Calculated properties

SiMe3Cl adsorbed on GaAs(100)-(2×2), ending in As dimers with one H each, coverage 0.78 per nm², intact by r²SCAN+rVV10 -> minimum non-bonding separation of adsorbate Cl from surface As 3.57 angstrom, largest change in Si–Cl bond distance upon adsorption 0.019 angstrom